First-principles data

Calculations on the (11-20) surface plane of Ti₃AgTe₆ in R-3 (9.8 Å thick film) with N12 yield a calculated band gap of 0.00 eV.